Calculated properties

Compound  Space group  Method  Remark  ΔH<sub>mix</sub> relative to Ba<sub>3</sub>ZrTi<sub>2</sub>O<sub>9</sub> (P-3m1) and Sr<sub>3</sub>ZrTi<sub>2</sub>O<sub>9</sub> (P-3m1) [meV atom⁻¹]
Ba<sub>2</sub>O<sub>9</sub>SrTi<sub>2</sub>Zr  P-3m1, #164  GGA-PBE  doubtful: it includes the strain energy of another functional's geometry  1.804